Simulation summary

compound; symmetry; case; functional; remark; result
Hf3Ru2Pd; P4/mmm; -; HISS; -; density of states within about 0.2 eV of the Fermi level 0.470 states/eV per atom
Ti2PtPd; Cmmm; neutral O_i defect, 32-atom simulation cell, with respect to the elemental phases; r2SCAN; -; formation energy -3.41 eV
Ti8C5; R-3m; Rh_Ti defect (3-fold site), 1/16 substitution; r2SCAN; -; "lattice constant a 6.100 Å; lattice constant c 14.76 Å; mean distance from the doped site to its 3 nearest neighbours 2.139 Å; change in volume per atom -1.257 %"
NbCo5(100); Cmmm; thickness t = 5.3 Å; r2SCAN; -; surface energy 2.51 J/m2
Nb4V2C3; -; (10-10)-oriented slab, ~9 Å slab cut parallel to {11-20} of the hexagonal parent structure, with W occupying the outermost Nb sites; r2SCAN; doubtful; work function 3.82 eV
Hf2ZnSi; P-1; Pb_Si defect, 1/8 substitution; r2SCAN; -; substitution energy 2.27 eV
ScAsO3; R3m; -; r2SCAN; -; hole mass (harmonic mean over directions) 1.858 m_e
K2CaSnO4; P2/m; neutral V_K defect (site 1 of 2), 32-atom simulation cell, with respect to the elemental phases; PBEsol; -; formation energy 2.91 eV
CsAuTe(001); Pmma; thickness t = 7.3 Å; r2SCAN; -; surface energy 0.10 J/m2
Ba2IrO3(001); Immm; thickness t = 13.3 Å; r2SCAN; -; surface energy 0.54 J/m2
ZrGe; Pnma; As_Ge defect, 1/16 substitution; r2SCAN; -; "lattice constant a 7.091 Å; lattice constant b 3.927 Å; lattice constant c 5.409 Å; mean distance from the doped site to its 9 nearest neighbours 2.810 Å; change in volume per atom 0.126 %"
K4Li2AlGaP4; I222; -; PET-OMAD-S (machine-learned potential); -; "shear modulus (Hill average) 20.42 GPa; Young's modulus (Hill average) 49.62 GPa; highest zone-centre vibration of the computed cell 385.9 cm⁻¹; energy of mixing from K2LiAlP2 and K2LiGaP2 in the Ibam structure 0.408 meV/atom; Poisson's ratio (Hill average) 0.215; longitudinal speed of sound in a polycrystal 4.843 km/s"
RuIrCu2Al8; P422; Zn substituting for Cu (next to 8 Al and 2 Ru), 1 in 8; r2SCAN; -; substitution energy 0.46 eV
H2MnOCl2(100); Pnma; thickness t = 4.4 Å; HSE12; -; electron affinity 2.10 eV
NaLi3C2O6; P-3m1; -; PBEsol; -; "mean electronic relative permittivity 2.442; long-wavelength refractive index (mean over directions) 1.563; birefringence (extraordinary less ordinary index) -0.172"
Ba2Ga3Si; P-6m2; Sb_Si defect, 1/4 substitution; PET-OMat-S (machine-learned potential); -; substitution energy -0.66 eV
Rb2PdSSe; Imm2; neutral V_Rb defect, 35-atom simulation cell, with respect to the elemental phases; MACE-MPA-0 (machine-learned potential); -; formation energy 1.60 eV
BiSbTe3; Pmn2_1; 2D form, 2-layer-thick film; LDA; -; calculated band gap 0.66 eV
ScGa2AlO6(001); C2/c; thickness t = 7.7 Å; r2SCAN; -; surface energy 1.56 J/m2
Hf2Mo4CN5; C2; neutral V_Mo defect (site 2 of 2), 36-atom simulation cell; HISS; -; density of states within about 0.4 eV of the Fermi level 0.237 states/eV per atom
Ag2SnS2Te(100); Cmc2_1; thickness t = 12.3 Å; LDA; -; electron affinity 4.38 eV
rutile VO2; P4_2/mnm; -; PBEsol; -; magnetic moment 0.33 μB/atom
TeAsI; C2/m; -; HSE06+SOC; -; "calculated widest gap near the Fermi level 0.901 eV; calculated gap between filled and empty levels 0.901 eV"
Sc3Zn4Si2; P-62m; -; HSE06; -; formation energy -0.60 eV/atom